{"compound": "C10H14N4NiO10", "space_group": "P-1, triclinic", "system": "at 2 GPa", "method": "HSE06", "electron effective mass [m0]": 5.58}
{"compound": "Sn2GeZnO4", "space_group": "Pm", "method": "r²SCAN+rVV10", "electron effective mass [m0]": 0.35}
{"compound": "CuScSe2", "space_group": "P3m1, trigonal", "method": "PBEsol+U", "harmonic mean of the directional hole effective masses [m0]": 0.292}
{"compound": "ErSH", "space_group": "P-6m2, hexagonal", "method": "PBEsol+SOC", "total magnetic moment per atom [μ_B/atom]": 0.92}
{"compound": "BePbHgSe3", "space_group": "Cm, monoclinic", "method": "B3LYP", "calculated minimum vertical band gap [eV]": 2.463}
{"compound": "C26H8F4N4S2", "space_group": "P21/c, monoclinic", "system": "at 0.5 GPa", "method": "LDA", "remark": "doubtful: the gap is so narrow that the bands may be inverted", "electron effective mass [m0]": 2.11}
{"compound": "Zr2PdAu3", "space_group": "P4mm, tetragonal", "method": "r2SCAN", "volume [Å³/atom]": 18.3}
{"compound": "Mn2Fe3Ni5", "space_group": "P4/mmm, tetragonal", "method": "r2SCAN", "remark": "doubtful: it relaxed to a cell whose proportions differ from the given one's by over 8%", "lowest zone-centre optic mode frequency (negative when imaginary) [cm⁻¹]": 70.49}
{"compound": "Ag5Li3", "space_group": "P4/mmm, tetragonal", "system": "at 3 GPa", "method": "r2SCAN", "ΔV/V [%]": -6.798}
{"compound": "half-Heusler NdNiBi", "method": "r2SCAN", "calculated bandgap energy [eV]": 0.00}
{"compound": "TaFeAs", "space_group": "P-62m", "method": "PET-OMat-S (machine-learned potential)", "Hill-averaged shear modulus GH [GPa]": 73.48, "E_Hill [GPa]": 196.6, "elastic modulus C11 [GPa]": 292.5, "elastic modulus C12 [GPa]": 136.7, "elastic modulus C13 [GPa]": 171.4, "elastic modulus C33 [GPa]": 271.5}
{"compound": "Li2GaMnSe4", "space_group": "P2/m, monoclinic", "system": "spins alternating (001) planes", "method": "r2SCAN", "calculated bandgap energy [eV]": 0.00}
{"compound": "Cd2WNbN4", "space_group": "P-6m2", "method": "r2SCAN", "lattice parameter a [Å]": 3.040, "lattice parameter c [Å]": 11.68, "density ρ [g/cm^3]": 9.902, "mean nearest-neighbour (NN) spacing [Å]": 2.212, "d_min(Nb–first shell) [Å]": 2.160, "largest Nb–ligand distance in the first coordination shell [Å]": 2.160}
{"compound": "Sr2NiTeO6", "space_group": "Immm", "system": "spins parallel", "method": "PBEsol+U", "maximum spin magnetic moment on a single atom [μB]": 1.823}
{"compound": "C10H10Br6IN2P", "space_group": "C2/m, monoclinic", "system": "at 3 GPa", "method": "LDA", "volume [Å³/atom]": 12.7}
{"compound": "Ba2SbBr", "space_group": "R-3m", "method": "EV93", "calculated bandgap energy [eV]": 1.40}
{"compound": "Pt3MoSe6Te2", "space_group": "Pmm2, orthorhombic", "method": "rev-vdW-DF2", "E_form [eV per atom]": -0.10}
{"compound": "Pd3In7", "space_group": "Im-3m, cubic", "system": "+2.4% uniaxial strain along [001], other dimensions held", "method": "r2SCAN", "strain energy per atom [meV atom⁻¹]": 5.276, "uniaxial stress σ (positive in tension) [GPa]": 3.258}
{"compound": "Sr3C", "space_group": "Cmme, orthorhombic", "system": "at 1.5 GPa", "method": "r2SCAN", "largest Sr–ligand distance in the first coordination shell [Å]": 4.390, "ΔV/V [%]": -9.367}
{"compound": "Y2Co2In", "space_group": "Immm, orthorhombic", "method": "PBEsol+DMFT", "calculated bandgap energy [eV]": 0.00}
{"compound": "Ca2SnSe4", "space_group": "Cmmm, orthorhombic", "method": "PBEsol", "longitudinal wave velocity of the polycrystalline aggregate [km s⁻¹]": 3.924, "polycrystalline transverse sound velocity [km s⁻¹]": 2.287, "ΘD (elastic) [K]": 248.7}
{"compound": "InYSe2", "space_group": "Cccm, orthorhombic", "method": "HSE06", "remark": "doubtful: it includes the strain energy of another functional's geometry", "E_form [eV per atom]": -1.21}
{"compound": "Cu2HgSnTe4", "space_group": "I-4, tetragonal", "method": "vdW-DF2", "remark": "doubtful: it includes the strain energy of another functional's geometry", "E_form [eV per atom]": -0.01}
{"compound": "Y2Ag2Al3", "space_group": "C2/m, monoclinic", "method": "vdW-DF3-opt2", "density of states within about 0.2 eV of the Fermi energy [states/eV per atom]": 0.499}
{"compound": "Cd4SSe2Te", "space_group": "P-4m2", "method": "LDA", "remark": "doubtful: the gap is so narrow that the bands may be inverted", "electron effective mass [m0]": 0.04}
{"compound": "ScZrBi", "space_group": "P4/nmm, tetragonal", "method": "r2SCAN", "elastic modulus C33 [GPa]": 156.2, "elastic modulus C44 [GPa]": 29.29, "Poisson's ratio (Hill)": 0.321}
{"compound": "Li2HgSiSTe3", "space_group": "Cm", "method": "PBEsol", "E_form [eV per atom]": -0.53}
{"compound": "Ca2LaAuSe4", "space_group": "Cmmm", "method": "HSE06", "E_form [eV per atom]": -1.69}
{"compound": "CoAg4Cu5", "space_group": "P3m1, trigonal", "method": "LDA", "remark": "doubtful: it includes the strain energy of another functional's geometry", "E_form [eV per atom]": 0.19}
{"compound": "Zr4FeAl2O", "space_group": "P-3m1, trigonal", "method": "PBEsol", "density of states within about 0.2 eV of the Fermi energy [states/eV per atom]": 0.604}
{"compound": "SiGe", "space_group": "P-4m2, tetragonal", "system": "+1.5% biaxial strain in the (100) plane, other dimensions held", "method": "B3LYP", "onset of the high-absorption region (α ≥ 10/μm) [eV]": 3.057, "R(589 nm) [%]": 32.84, "n at 589 nm": 3.684, "optical extinction coefficient at a wavelength of 589 nm": 0.027, "n at 193 nm": 1.812, "optical extinction coefficient at a wavelength of 193 nm": 3.329}
{"compound": "PtNO2F6", "space_group": "Cmmm, orthorhombic", "system": "at 4 GPa", "method": "rev-vdW-DF2", "density of states within about 0.2 eV of the Fermi energy [states/eV per atom]": 0.660, "DOS spin polarization near EF [%]": -62.75, "maximum spin magnetic moment on a single atom [μB]": 0.437}